r²SCAN predicts that BaSn3 in I4/mmm has a bulk modulus of 38 GPa.